1. ordered Sn₀.₅Ge₀.₅O (P4/nmm), neutral tin-site vacancy, 32-atom cell, from the pure elements: PET-OMat-S (machine-learned potential) (remark: doubtful: it includes the strain energy of another functional's geometry) defect formation energy 2.8 eV